DFT results

## HfO2(-111) (monoclinic, hydroxylated, 2.3 terminal OH nm⁻² + 2.3 bridging OH nm⁻²), Hf atom (in C8H19HfO3; bonded to 3 O, and to 2 O of the surface) of the adsorbed product of the step O-Hf(OtBu)3* + H2O → O-Hf(OH)(OtBu)2* + tBuOH (earlier: Hf(OtBu)4 binds at O-H and loses OtBu as tBuOH), at a coverage of 0.76/nm²
r2SCAN ΔSCF on r2SCAN+rVV10 geometries results
remark: its lab check passed, but had no case like this; the product may have lower forms; less sure for a transition metal in a compound
binding energy offset of the hafnium 4f7/2 photoemission peak from the substrate's own peak: 0.04 eV
initial-state Hf 4f7/2 chemical shift referenced to the substrate signal: -0.27 eV
screening component of the substrate-referenced hafnium 4f7/2 binding-energy shift: 0.31 eV